Computed values

α-Al2O3 (R-3c), Zn on Al's site, charge 0, spin 1/2, about C1 symmetry / DD-PBE0 on HSE06 geometries / net unpaired spin on all aluminum atoms combined -0.02 electrons / net unpaired spin on all oxygen atoms combined 0.90 electrons / net unpaired spin on all zinc atoms combined 0.12 electrons